Simulation summary

tetragonal Co3CuAl2 (space group P4mm)
functional: r²SCAN
remark: doubtful
formation energy: -0.20 eV per atom

tetragonal ordered Cd0.5Zn0.5GeAs2 (space group I-4)
functional: optPBE-vdW
formation energy: -0.11 eV per atom

orthorhombic CsAu2F3 (space group Immm)
functional: GGA-PBEsol
formation energy: -1.01 eV per atom

hexagonal Ta2WVP4 (space group P-6m2)
functional: SevenNet-l3i5 (machine-learned potential)
formation energy: -0.81 eV per atom

orthorhombic NbCo2B4 (space group Immm)
functional: BEEF-vdW
formation energy: -0.52 eV per atom

C2Si3 (space group Cm)
functional: LAK
remark: doubtful: it includes the strain energy of another functional's geometry
formation energy: 0.64 eV per atom

tetragonal W3Cr5 (space group P4/mmm)
functional: AM05
formation energy: 0.07 eV per atom

orthorhombic ordered Ga1.5Al0.5NAs (space group Fmm2)
functional: r2SCAN+D3(BJ)
formation energy: -0.36 eV per atom

orthorhombic HfCu3Se2S2 (space group Cmm2)
functional: r²SCAN
formation energy: -0.68 eV per atom

monoclinic K2LiScI3Br3 (space group Cm)
functional: r2SCAN+D3(BJ)-ATM
remark: doubtful: it includes the strain energy of another functional's geometry
formation energy: -1.92 eV per atom

orthorhombic LiTlCl2 (space group Cmcm)
functional: GGA-PBEsol
formation energy: -1.41 eV per atom

tetragonal ZrSc7Sb4 (space group I-42m)
functional: PET-OMAD-S (machine-learned potential)
formation energy: -0.84 eV per atom

trigonal CaZn5Te6 (space group P3m1)
functional: GGA-PBEsol
formation energy: -0.52 eV per atom

cubic NiTaF6 (space group Fm-3m)
functional: GGA-PBEsol
remark: doubtful
formation energy: -2.54 eV per atom

hexagonal WV4C5 (space group P-6m2)
functional: r²SCAN
formation energy: -0.20 eV per atom

hexagonal ordered Hf0.5Ti0.5Ag2Al (space group P-6m2)
functional: HSE
remark: doubtful: it includes the strain energy of another functional's geometry
formation energy: 0.01 eV per atom

tetragonal CaAg2Se4 (space group I41/a)
functional: WC
remark: doubtful: it includes the strain energy of another functional's geometry
formation energy: -0.49 eV per atom

tetragonal TaHf2W3 (space group P4/mmm)
functional: PET-OMat-S (machine-learned potential)
formation energy: 0.09 eV per atom

tetragonal IrCuAl6 (space group P4/mmm)
functional: PET-MAD-S 1.6 (machine-learned potential)
formation energy: -0.32 eV per atom

orthorhombic W2Co (space group Cmmm)
functional: r²SCAN
formation energy: 0.31 eV per atom

Mn4STe3 (space group R3m)
functional: GAM
remark: not the ground state; doubtful: it includes the strain energy of another functional's geometry
formation energy: -0.38 eV per atom

hexagonal Ti2GeN (space group P63/mmc)
functional: TM
formation energy: -1.32 eV per atom

orthorhombic SnZn3Se2Te2 (space group Amm2)
functional: HSE
remark: doubtful: it includes the strain energy of another functional's geometry
formation energy: -0.54 eV per atom

Ta2Ni3Ir (space group R-3m)
functional: vdW-DF-C09
formation energy: -0.36 eV per atom